DFT results

Q: What does r2SCAN, with a core hole give for Al2GeSe3Br2 (P-3m1) (element: Se)?
A: The mean Se 3d5/2 core-level binding energy from core-hole calculations is 55.70 eV and the ΔE_B of Se 3d5/2 (max − min over sites) is 1.65 eV.